crystal, case, functional, remark, result
the reaction cyclo[CH2CH2CH2CHCH2CH2CHCH]* → cod* + H* on Ir(100), "cod: 1,5-cyclooctadiene", optB88-vdW//rev-vdW-DF2, the same calculation in rev-vdW-DF2 missed its lab check, "ETS − EIS, with the adsorbed reactant as initial state 0.51 eV"
bond scission of adsorbed CHCCHCHCCH that gives CHCCHCHCC* and H* on rhodium (100), -, RPBE//rev-vdW-DF2, -, "ETS − EIS, with the adsorbed reactant as initial state 0.81 eV; TS energy vs. gas-phase reactant -3.92 eV"
reaction MoCp2Cl2* → Mo(cyclo[CCHCHCHCH])CpCl2* + H* on Mo(110) precovered with 14.3 Al per nm², 1.75 nm² surface supercell, r²SCAN+rVV10//rev-vdW-DF2, the same calculation in rev-vdW-DF2 missed its lab check on clean surfaces' barriers, "ETS − EIS, with the adsorbed reactant as initial state 0.44 eV; TS energy vs. gas-phase reactant -1.29 eV"
AlCl2* → AlCl* + Cl* over the clean Al-terminated D023-ZrAl3(110) surface, -, r²SCAN+rVV10//rev-vdW-DF2, the same calculation in rev-vdW-DF2 missed its lab check, "ETS − EIS, with the adsorbed reactant as initial state 0.29 eV"